Simulation summary

When the etch step (*Si)2(*SiH)Si• + NF3(g) → (*Si)2(*SiH)SiF + NF2(g) (the dangling bond taking F from NF3) on silicon (100) surface in the 2×1 reconstruction with one hydrogen atom at each end of every dimer (1.18 nm² cell) is calculated with r2SCAN+rVV10 (remark: its k-points omit Γ, so the gap may be too wide), the highest occupied level of the slab relative to the vacuum level before reaction is -5.11 eV, the position of the slab's lowest empty level prior to reaction, with the vacuum level set to zero is -3.98 eV and the E_HOMO of the reacted slab (E_vac = 0, any gas product removed) is -5.44 eV.